First-principles data

Cl dopant at the O site of amorphous In-Ga-O with cation ratio In:Ga = 3:1, O site, host d(O–In) = 2.15, 2.16, 2.17, 2.21 Å, EF = E_CBM, μ = ½E(Cl2) and ½E(O2)
functional: DFT (r2SCAN)
remark: a learned potential made the glass; not checked against measurements; one site in one model; in a larger cell the conduction band may take its electrons
formation energy (charge -1): 4.25 eV

Ru(CH3)Cl(CO)3(ads) on RuAl(100) with Al termination
functional: RPBE//rev-vdW-DF2
remark: the same calculation in rev-vdW-DF2 missed its lab check; some starts fell apart, so it may be short-lived
formation energy (against Ru(s), CH4(g), H2O(g), HCl(g) and H2(g)): 5.17 eV

near-interface V_Ge in a SiO2/Si0.75Ge0.25(001) stack (Si0.75Ge0.25 strained to the Si lattice), 6.3 Å into the Si0.75Ge0.25 from interface 1, at a site bonded to 1 Ge + 3 Si, Fermi level at the VBM of Si0.75Ge0.25, against Ge
functional: DFT (r2SCAN)
remark: one site in one model; a nearby site is lower; a lower state of another sort isn't counted; not converged with the cell's size; not checked against measurements
formation energy (charge -2): 4.45 eV

Hf(HN(CH3)2)(N(CH3)2)2CpN adsorbed on Hf/N-terminated HfN(100)
functional: rev-vdW-DF2
remark: this method missed its lab check; the program warned about an electronic state
formation energy (against Hf(s), CH4(g), NH3(g) and H2(g)): 5.45 eV

Cl dopant at the O site of amorphous Ga-Zn-O with cation ratio Ga:Zn = 1:5, O site, host d(O–Zn) = 1.96, 2.00, 2.02, 2.03 Å, EF = E_CBM, μ = ½E(Cl2) and ½E(O2)
functional: DFT (r2SCAN)
remark: a learned potential made the glass; not checked against measurements; one site in one model
formation energy (charge +1): 0.96 eV

CF2C(O)CHC(CF2)O adsorbate on Cu(111)
functional: rev-vdW-DF2
remark: this method missed its lab check
formation energy (against H2O(g), CH4(g), HF(g) and H2(g)): 10.15 eV

Mo(PF3)4 adsorbate on Mo(110)
functional: rev-vdW-DF2
remark: this method missed its lab check
formation energy (against Mo(s), HF(g), PH3(g) and H2(g)): -9.65 eV

self-trapped holes (a peroxide at charge +2) in amorphous In-Zn oxide (In:Zn = 2:1), on atoms within a few Å of an O site at the top of the valence band, originally bonded to Zn at 1.91 Å, Zn at 2.13 Å, In at 2.14 Å, In at 2.18 Å, Fermi level at the conduction band minimum, against the perfect film
functional: hybrid DFT (HSE06)
remark: a learned potential made the glass; not checked against measurements, and a related check on crystals missed; a single hole may be bound too weakly; one site in one model
formation energy (charge +1): 1.37 eV

SiHBr2 surface species on ScSi(010) with Sc and Si in the topmost layer (axis lengths c < a < b)
functional: RPBE//rev-vdW-DF2
remark: the same calculation in rev-vdW-DF2 missed its lab check; the program warned about an electronic state; an adsorbate has partly split; some starts fell apart, so it may be short-lived
formation energy (against HBr(g), SiH4(g) and H2(g)): -2.80 eV

TaH3(cyclo[CCHCHCHCH])Cp adsorbed on Si-terminated TaSi2(10-12)
functional: RPBE//rev-vdW-DF2
remark: the same calculation in rev-vdW-DF2 missed its lab check
formation energy (against Ta(s), CH4(g) and H2(g)): 12.46 eV

Mo(C6H6)/β-Mo2N(001) (mixed Mo/N termination)
functional: optB88-vdW//rev-vdW-DF2
remark: the same calculation in rev-vdW-DF2 missed its lab check
formation energy (against Mo(s), CH4(g) and H2(g)): 5.94 eV

interstitial N2 in a-InGaZnO with In:Ga:Zn = 3:1:1, next to a void, where at charge 0 it settles as molecular N2, both N atoms lacking metal bonds, Fermi level at the bottom of the conduction band, N2 gas as the reference state
functional: HSE06 (relaxed in HSE06)
remark: a learned potential made the glass; not checked against measurements; without dispersion; one site in one model
formation energy (charge 0): 0.40 eV